Within DFT-r2SCAN, Ca2AuN [R3m] is found to have an electron effective mass of 0.19 m0. Within r²SCAN+rVV10, cubic potassium niobium bromide KNbBr6 [F-43m] is found to have an electron effective mass of 1.40 m0. monoclinic C10H19N2O4P [P21] was studied in r²SCAN+rVV10, where its electron effective mass equals 27.00 m0. triclinic LiAgH2F8 [P-1] was studied in r²SCAN+rVV10, where its electron effective mass equals 7.70 m0. orthorhombic barium aluminum telluride BaAl4Te7 [Pmn21] was studied in r²SCAN+rVV10, where its electron effective mass equals 0.41 m0. Within r²SCAN+U, La2NiMnO6 [Fm-3m] is found to have an electron effective mass of 0.79 m0. monoclinic Cs2VPoSe2 [C2/m] was studied in r²SCAN+rVV10, where its electron effective mass equals 3.00 m0. Within DFT-r2SCAN, trigonal sodium lithium yttrium antimonide NaLi2YSb2 [P-3m1] is found to have an electron effective mass of 0.48 m0. Within DFT-r2SCAN, Ba4NpN5 [I4] is found to have an electron effective mass of 4.90 m0. tetragonal niobium platinum germanide Nb4Pt5Ge5 [I-4] was studied in DFT-r2SCAN, where its electron effective mass equals 0.51 m0. monoclinic Ge2P2S6 [Pc] was studied in r²SCAN+rVV10, where its electron effective mass equals 0.84 m0. Within r²SCAN+rVV10, CuI [P-3m1] is found to have an electron effective mass of 0.25 m0. Experimentally, CuI (F-43m) has an electron mass of 0.33 m_e.